DFT results

Q: What does GGA-PBEsol give for the band of the O-H stretch of weakly hydrogen-bonded OH bonded to Ga (one mode per cell) at the reacting site before the step O-H* + MoO2Cl2 → O-MoO2Cl* + HCl on a-InGaZnO4 terminated by OH at an areal density of 6.9 nm⁻² (1.2 nm² per periodic cell) (remark: one small patch, and a learned potential made the glass)?
A: The mean length of the stretching bonds is 0.985 Å.

Q: What does r2SCAN meta-GGA give for an O atom (bonded to 2 Ga and 1 Zn at 1.84 to 1.99 Å) in amorphous Ga-Zn oxide (Ga:Zn = 5:1) (defect-free, quenched sample 7) (remark: such values missed their lab check; a learned potential made the glass)?
A: The quadrupole coupling C_Q of ¹⁷O is 5.00 MHz and the field-gradient asymmetry η is 0.80.

Q: What does TASK on r2SCAN geometries give for Sb-doped AlN (P63mc, 2.78% of N sites substituted, 1.3×10²¹ cm⁻³) (periodically doped with neutral impurities, r2SCAN cell parameters from before doping, excluding SOC) (remark: the same calculation in HSE06 missed its lab check; other states lie between the host-like edges)?
A: The calculated change in the band gap on doping (between the host-like band edges) is 0.052 eV.

Task: estimate the PBEsol ΔSCF on r2SCAN+rVV10 geometries result for a surface Co atom (bonded to 9 Co, and to N of the adsorbate; 0.2 Å above the adsorbate-free surface's top heavy atom) beside intact adsorbed NH3 on bare Co(0001) surface (surface coverage 1.19 nm⁻²) (remark: its calibration, in a metal, may not carry over; about the mean of a spin-split line).
Answer: core-level Co 2p3/2 binding energy (from the Fermi level, calibrated to one measured line) 778.25 eV

Q: What does ωB97M-V//r2SCAN+rVV10 give for the ligand transfer F* + Ga(NMe2)3 → NMe2* + GaF(NMe2)2, which hands NMe2 to a top Al atom (originally bonded to 4 F and 2 O) on amorphous AlOF (1.39 nm² cell) (remark: r2SCAN+rVV10 missed its lab check on barriers; a higher saddle may lie on the way; a lower path may exist; one site of one small amorphous model; the barrier may be largely the molecule's release from another site; the starting site has a lower form)?
A: The activation barrier (from the adsorbed state) is 3.40 eV, the transition-state energy (relative to the separated reactants) is -0.13 eV, the reverse barrier (from the adsorbed products) is 2.02 eV and the overall barrier (largest rise from any state to a later one, desorption included) is 3.49 eV.

Q: What does HSE06 on r2SCAN geometries give for an In atom (bonded to 6 O at 2.04 to 2.44 Å) in amorphous InGaZnO_x (In/Ga/Zn molar ratio 2/3/1) (undefected host, quenched structure no. 8) (remark: such values missed their lab check, which had only other elements; a learned potential made the glass)?
A: The quadrupole coupling C_Q of ¹¹⁵In is -134 MHz.

Q: What does r2SCAN meta-GGA give for an extra Ge atom in hydrogenated amorphous carbon (a-C:H) with 36% H (charge 0, mean over cells) (remark: the glass is a bond-switching model)?
A: The Bader charge of Ge (at the start of migration) is 0.68 e, the net spin moment (at the start of migration) is 0.0 μB, the distance from Ge to its nearest atom (at the start of migration) is 1.81 Å and the strain energy of the glass (at the start of migration) is 2.37 eV.

Task: estimate the HSE06 hybrid DFT result for oxygen vacancy near the GeO2/Ge(001) interface (0.4 Å from interface 1 in a-GeO2, coordinated by 2 Ge) (remark: one site in one model; shallow levels aren't counted).
Answer: stable charge across the gap of Ge 0.00 e